Simulation summary

LiHgVO4 (space group P-421m) by r2SCAN with spin–orbit coupling → SOC-induced valence-band spin splitting 22 meV, CB spin splitting 0.00 meV, linear spin-splitting coefficient of the conduction band 0.06 eV Å